First-principles data

tetragonal ZnLuAlTe4 (I-4) by BEEF-vdW → electron effective mass 0.46 mₑ
monoclinic Ba2BiTaO6, (010) biaxial strain, ε = +1.5% by GLLB-SC → electron effective mass 0.60 mₑ
tetragonal Bi2Sb4O8BrCl (I4/mmm), constrained to the In2Sb4O8BrCl lattice by GGA-PBEsol → electron effective mass 0.29 mₑ
monoclinic C8H6N2S6 (P21/c), P = 0.5 GPa by mTASK → electron effective mass 0.84 mₑ